Simulation summary

interstitial H in amorphous Ga2O3, mean over samples / r2SCAN (remark: a learned potential made the glass; not checked against measurements; the RPA puts such levels lower in energy) / charge transition level ε(+1/-1) below the CBM using the lowest-energy site of each charge state (-1 state restricted to the hydride) -0.37 eV / (+1/-1) charge transition level below the conduction band minimum, between the most stable site of each charge state -0.23 eV
gas-phase dissociation GeMe3(OSiMe3) → GeMe3 + OSiMe3 / B2GP-PLYP-D3(BJ)//ωB97X-D3(BJ) (remark: not checked against measurements) / bond strength (BDE, 0 K) 4.91 eV
Si(CH3)2(OH)–OH + HF2⁻(aq) (Si–O cleavage, low-k SiCOH cluster model), 3 added explicit waters, c(etchant) = 1 mol/L, along the associative path / DLPNO-CCSD(T)/CBS//B3LYP-D4 plus ωB97M-V/SMD solvation (remark: this method missed its lab check) / activation free energy at 25 °C (largest rise from the reactants or any earlier minimum) 65.4 kJ/mol / log10(k_Eyring/s⁻¹) per bond at 25 °C with 1 mol/L etchant 1.3
solid Zn2(C11H17)2 (C11H17 has SMILES CCc1c(C)c(C)[c-](C)c1C), molecular solid, space group: P-1, formula units per primitive cell: 2 / rev-vdW-DF2 / density 1.390 g/cm^3
bond cleavage in MoO2(NH3)Cl* yielding MoO2(NH2)Cl* and H* on the Mo/N-terminated (001) facet of β-phase Mo2N / harmonic transition-state theory on optB88-vdW//rev-vdW-DF2 (remark: the same calculation in rev-vdW-DF2 missed its lab check on barriers) / log10 kf(200 °C) in s⁻¹ 7.7 / log10 kf(300 °C) in s⁻¹ 8.4 / log10 kf(400 °C) in s⁻¹ 9.0 / log10 of the reverse rate coefficient in s⁻¹ per surface site at 300 °C, for unit coverages of the reacting species -1.1
amorphous InGaZnO4 of low density (5.53 g/cm³), O atom (bonded to 2 In and 1 Ga; 2.15 Å from the defect) at interstitial H (charge -1; as a hydroxyl; nearest metals In at 2.5 Å, Ga at 2.5 Å, Ga at 2.6 Å, Zn at 2.6 Å and In at 3.1 Å) / r2SCAN (remark: not checked against measurements; a learned potential made the glass; metals trap two of the electrons, and in HSE06 such forms are almost never as stable as charge +1; includes a lasting rearrangement of the glass; without the cell's charged background, about 0.2 eV higher per unit of positive charge; with the core hole its sign may differ) / initial-state O 1s core-level shift (CLS) from the mean O binding energy in the defect-free film 0.12 eV / initial-state O 1s core-level binding energy shift relative to the same atom in the defect-free structure 0.20 eV
the reaction CCCHCHCC* + O* → CCCHCCC* + OH* on Mo(321) / RPBE//rev-vdW-DF2 (remark: a much lower path may exist) / reaction barrier referenced to the separately adsorbed reactants 2.46 eV
Nd-doped wurtzite GaN with Nd on 16.7% of cation sites, zero external stress, random alloy modelled by one Ga40Nd8N48 SQS / LDA (remark: not checked against measurements) / low-frequency dielectric constant for E ⊥ c, clamped cell 11.81 / static k value along c at fixed strain 13.57
H interstitial near the amorphous SiO2/amorphous InGaZnO4 interface, z = 3.5 Å into a-InGaZnO4 (z = 0 at interface 1), nearest bonded atoms 1 O at q = +1 and 1 Ga at q = -1 / HSE06 (remark: one site in one model; one charge is only metastable; its depth differs with its charge; this method missed its lab check) / (+1/-1) charge transition level above the VBM of amorphous InGaZnO4 3.68 eV / EC − Et (+1/-1, a-InGaZnO4) -1.06 eV / (+1/-1) charge transition level above the VBM of amorphous SiO2 4.05 eV / EC − Et (+1/-1, a-SiO2) 3.42 eV
Hf2Si2O5N2 glass, reaction Hf-O + HF → Hf-F + H-O of one molecule with one Hf-O bond, at one 1.96 Å bond picked for a low product, with the attacked Hf bonded to 6 O, and the leaving O to 2 Hf at an angle of 147° to the bond, in the product / r2SCAN+rVV10 (remark: a learned potential made the glass; other bonds change too; the molecule splits at another bond first; the attacked bond doesn't fully break) / distance between the attacked Hf and the leaving O 2.29 Å / Hf(attacked)–F(molecule) distance 2.14 Å / distance between the attacking molecule's fluorine and the transferring hydrogen 3.86 Å / r(leaving O···transferred H) 1.01 Å
tetragonal (P42/nmc) HfO2 with Ba on 3.12% of the cation sites and compensating vacancies on 1.56% of the O sites, clamped to the polar phase's (001) plane at -1% biaxial strain, in its own lowest orientation, one quasi-random Hf31BaO63 cell / r2SCAN+rVV10 (remark: not checked against measurements; the tetragonal cell is distorted, and is tetragonal only on average) / smallest pseudocubic lattice constant 4.969 Å / intermediate pseudo-cubic cell parameter 5.132 Å / long-axis lattice parameter of the pseudocubic cell 5.200 Å
amorphous Ga-Zn oxide (Ga:Zn = 2:1), Zn atom (bonded to 4 O; 2.55 Å from the defect) at interstitial H (charge -1; as a hydroxyl; nearest metals Zn at 2.6 Å, Zn at 2.6 Å, Zn at 2.6 Å, Zn at 2.7 Å and Zn at 2.7 Å) / HSE06 on r2SCAN geometries (remark: such values missed their lab check; a learned potential made the glass; metals trap two of the electrons, and in HSE06 such forms are almost never as stable as charge +1; includes a lasting rearrangement of the glass) / ⁶⁷Zn C_Q -22.3 MHz
the gas-phase ion-pair formation e⁻ + GaMe2(NHtBu) → GaMe(NHtBu)⁺ + CH3⁻ + e⁻ / PBE0-D3(BJ)//ωB97X-D3(BJ) (remark: not checked against measurements) / 0 K thermochemical limit for the reaction 9.04 eV
the aqueous cleavage of the In-O bond of In(OH)2(H2O)-OIn(OH)2(H2O) (a cluster model of In2O3) by Cl⁻, 3 further explicit waters, etchant at 1 mol/L, a path on which the metal first binds the new group / ωB97M-V/SMD//B3LYP-D4 (remark: this method missed its lab check; includes the metal's uptake of water; the metal may hold too few waters; forms with a further bridge, which can be much lower, were left out) / electronic energy of the reactant complex relative to the isolated reactants -100.1 kJ/mol / electronic energy change from the separated reactants to the first transition state (forming the In-Cl bond) -90.0 kJ/mol / ΔE_elec (separated reactants → INT, bond intact, new metal-bound group other than H2O) -125.3 kJ/mol / electronic energy of the second saddle point (In-O breaking) relative to the separated-reactant asymptote -73.0 kJ/mol / electronic energy of the post-reaction complex with respect to the separated reactants -81.9 kJ/mol
LuNi2Ge2 (space group I4/mmm), single-crystalline, (110) top surface, I ∥ [1-11], specularity parameter p = 0 at all surfaces / r2SCAN + a Boltzmann size-effect model (remark: not checked against measurements; its bulk resistivity comes from a calculation that missed its lab check) / 295 K resistivity of a 5 nm-thick film 27.2 μΩ-cm / 295 K resistivity of a 10 nm-thick film 23.3 μΩ-cm / 295 K resistivity of a 20 nm-thick film 21.2 μΩ-cm
(0001)-oriented β-Si3N4 with surface concentrations of 6.0 × 10¹⁴ NH2/cm² and 6.0 × 10¹⁴ NH/cm², N atom (in Cl3H2NTa; bonded to 2 H and Ta) of the adsorbed product of the step N-TaCl4* + NH3 → N-TaCl3(NH2)* + HCl (earlier: TaCl5 binds at N-H and loses Cl as HCl), adsorption density 0.67 nm⁻² / r2SCAN on r2SCAN+rVV10 geometries (remark: the product may have lower forms) / N Bader charge (ground state) -1.38 e / Bader charge of N with the core hole (hole charge included) -1.28 e / adsorbate Bader electron gain in the core-hole state (overstates charge transfer) 0.21
the first transition state in the aqueous cleavage of the Si-O bond of SiF3-OSi(OH)F2 (a cluster model of SiO2) by acid hydrolysis with H3O⁺, 3 further explicit waters, etchant at 1 mol/L, associative path; at this point: Si-O forms / ωB97M-V/SMD//B3LYP-D4 / Si–O(leaving group) Wiberg bond index 0.71 / IAO atomic charge at the Si centre 2.10 e / leaving-oxygen IAO charge -1.02 e / bond order (Wiberg) of the nascent Si–O bond 0.22
interstitial H in amorphous In-Ga-Zn oxide (In:Ga:Zn = 3:1:1), 168-atom sample no. 1, Fermi level at the conduction band minimum, against ½H2 / r2SCAN (remark: a learned potential made the glass; not checked against measurements; includes a lasting rearrangement of the glass) / formation energy of the charge -1 defect at its most stable site as an OH group with two electrons trapped alongside 0.34 eV
gaseous BOBr, name: bromooxoboron / binary-encounter-Bethe (BEB) theory on Hartree-Fock orbitals with an ωB97M-V threshold (remark: not checked against measurements) / peak total electron-impact ionisation cross-section 6.20 Å² / electron kinetic energy at the ionisation cross-section peak (E_peak) 78 eV
a single Cu adatom on Pd(111) / PBEsol (remark: the same calculation in r2SCAN+rVV10 missed its lab check on metal adatoms) / Ead, free-atom reference (negative for exothermic adsorption) -3.313 eV
fluorinated α-Al2O3(0001) with 15.3 F/nm², reaction Al* + F* + HI(g) → AlI* + HF(g) at a top Al atom (originally bonded to 3 O and 3 F), surface area of 1.37 nm² per cell / RPBE//r2SCAN+rVV10 (remark: not checked against measurements) / reaction energy of the ligand's uptake 2.09 eV
initially bare TiN(100), then modified (added O: 1.4 per nm²), recoil ejection of TiO from the surface, kick along the outward normal to the group TiO as a whole, which has 5 Ti-N bonds to the surface and whose Ti lies 1.66 Å below the highest atom, 0.71 nm² cell at 0 K, one trajectory after a recoil of 7.891 eV / r2SCAN molecular dynamics / vertical displacement of TiO at 167.54 fs 3.50 Å
YF3 surface with (010) orientation, reaction YCl3* → Y vacancy + YCl3(g) at a top Y atom (originally bonded to 8 F), surface area of 1.66 nm² per cell / ωB97M-V//r2SCAN+rVV10 (remark: not checked against measurements) / energy required for desorption of the etch product 6.52 eV
isolated Li⁰–Ne⁰ atom pair, lowest potential curve found, separated-atom asymptote set to zero / scalar-relativistic ωB97M-V (remark: not checked against measurements) / interaction energy at a separation of 0.6 Å 71.61 eV / interaction energy at a separation of 0.7 Å 43.97 eV / interaction energy at a separation of 0.8 Å 26.48 eV / interaction energy at a separation of 0.9 Å 15.87 eV / interaction energy at a separation of 1 Å 9.521 eV / interaction energy at a separation of 1.1 Å 5.736 eV
AlN constrained to the flat-layered hexagonal structure and containing 6.25% Be on a cation basis plus compensating V_N on 2.08% of the N sublattice, zero external stress, random alloy modelled by one Al45Be3N47 SQS / HSE06 on r2SCAN+rVV10 geometries (remark: not checked against measurements) / valence-band maximum relative to that of the wurtzite phase, aligned at the anions 1.02 eV / conduction band minimum relative to that of the wurtzite phase, anion-aligned 0.50 eV
slab model of the orthorhombic Pca21 ZrO2 (001) surface (free-standing, 6 cation layers), polar axis [001], 1×2 slab with 2 OH⁻ added to the positively poled face and 2 H⁺ to the negatively poled face, 2 Zr replaced by Al and 1 O removed per 53 Å² cell, Al in the outermost cation layer of the positively poled face / PBEsol on r2SCAN+rVV10 geometries (remark: not checked against measurements; includes a lasting rearrangement of the host; sensitive to the arrangement of H) / vacuum-level step change ΔΔE_vac (doped minus undoped, positive minus negative side of the polarisation) 0.00 eV
Ru(0001) (clean surface), reaction Ru(tmm)(CO)3 → Ru(tmm)(CO)2* + CO* (Ru(tmm)(CO)3 = tricarbonyl(trimethylenemethane)ruthenium) at a full inhibitor layer of ethanethiol (bound by EtSH → C2H5S* + ½ H2; 6.3 per nm²), less one molecule per cell,, A = 1.57 nm² per cell / optB88-vdW//r2SCAN+rVV10 (remark: not checked against measurements; a spectator ligand has slipped on or left its metal; the inhibitors move aside, over an unknown barrier) / reaction energy to the adsorbed products, relative to the separated reactants 0.37 eV
amorphous phase of In-Ga-Zn-O with 5:1:6 cation stoichiometry, In atom (bonded to 5 O; 3.54 Å from the defect) at an O vacancy (charge 0; the missing O was bonded to 2 In, 1 Ga and 1 Zn; nearest metals Ga at 1.6 Å, In at 1.8 Å, Zn at 2.3 Å, In at 2.7 Å and In at 3.5 Å) / HSE06 on r2SCAN geometries (remark: such values missed their lab check, which had only other elements; a learned potential made the glass; the sign means little, as η is near 1) / nuclear quadrupole interaction constant C_Q(¹¹⁵In) -140 MHz
a single Mo adatom on Cu(110) under 1.5% of biaxial compression / transition-state theory on RPBE with r2SCAN+rVV10's prefactor (remark: not checked against measurements; the adatom is metastable, as it's lower once it enters or rearranges the surface; functionals disagree on its spin) / k_hop per path along the easiest direction (T = 25 °C) 6e+09 s⁻¹ / k_hop per path along the easiest direction (T = 100 °C) 1.8e+10 s⁻¹ / k_hop per path along the easiest direction (T = 250 °C) 6.6e+10 s⁻¹
CH2CHCH_ads → CHCHCH_ads + H_ads on silicon-terminated CoSi2(111) / r2SCAN+rVV10//rev-vdW-DF2 (remark: the same calculation in rev-vdW-DF2 missed its lab check) / energy barrier for the surface reaction from the adsorbed initial state 0.53 eV
aqueous [VO2(C6H5O2)(OH)]⁻, tetrahedral, singlet, ligand bound by 1 phenolic O, protonated at phenolic O; ligand, in any protonation state: catecholate / B3LYP-D4/C-PCM with no outer waters / length of the O–H bond to the most positive H atom 0.974 Å / zero-point energy (ZPE) 308.7 kJ/mol / V coordination number 4
C (space group Fd-3m), Fe_i migration, path: the lowest for long-range travel, charge +1 / PBEsol (remark: the same calculation in r2SCAN missed its lab check) / lowest principal component of the activation elastic dipole tensor, transition state minus the orientation average of the ground state (positive if the crystal expands) -8.8 eV / ΔP2 (ΔP1 ≤ ΔP2 ≤ ΔP3), principal values of the saddle-point elastic dipole minus the orientation-averaged ground-state dipole, positive = expansive 8.4 eV / ΔP_max, largest principal elastic dipole of the transition state after subtracting the orientation-averaged ground-state dipole (positive for dilatation of the crystal) 12.5 eV